DFT results

r2SCAN meta-GGA run on amorphous In-Ga-Zn oxide (In:Ga:Zn = 10:1:1), O atom (bonded to 3 In and 1 Zn; 2.46 Å from the defect) at an O vacancy holding two H (charge +2; as one H on metal and a hydroxyl; the missing O was bonded to 3 In; nearest metals In at 1.8 Å, In at 2.3 Å, In at 2.3 Å, In at 3.2 Å and In at 3.6 Å) (remark: such values missed their lab check; a learned potential made the glass) finished: ¹⁷O quadrupolar coupling constant C_Q = 1.90 MHz, quadrupolar asymmetry parameter ηQ = 0.30
r2SCAN meta-GGA run on amorphous InZnO_x (In/Zn = 1/2), O atom (bonded to 3 In; to 3 In and 1 Zn without the defect; 2.76 Å from the defect) at an O vacancy holding one H (charge -1; as H on metal; the missing O was bonded to 1 In and 3 Zn; nearest metals In at 1.9 Å, Zn at 1.9 Å, Zn at 2.3 Å, Zn at 2.4 Å and Zn at 3.6 Å) (remark: such values missed their lab check; a learned potential made the glass; it may ionize in a larger cell; metals trap two of the electrons, and in HSE06 such forms are almost never as stable as charge +1) finished: ¹⁷O quadrupolar coupling constant C_Q = 1.50 MHz, quadrupolar asymmetry parameter ηQ = 0.89
LAK on r2SCAN geometries run on amorphous InGaO_x (In/Ga = 1/1), O atom (bonded to 2 In and 1 Ga at 1.83 to 2.13 Å), pristine structure from quench run 3 (remark: such values missed their lab check; a learned potential made the glass) finished: ¹⁷O quadrupolar coupling constant C_Q = 5.01 MHz
LAK on r2SCAN geometries run on amorphous GaZnO_x (Ga/Zn = 2/1), O atom (bonded to 3 Ga; 3.67 Å from the defect) at an O vacancy (charge +2; the missing O was bonded to 3 Ga; nearest metals Ga at 2.2 Å, Ga at 2.2 Å, Ga at 2.8 Å, Ga at 3.3 Å and Zn at 3.4 Å) (remark: such values missed their lab check; a learned potential made the glass; includes a lasting rearrangement of the glass) finished: ¹⁷O quadrupolar coupling constant C_Q = 4.40 MHz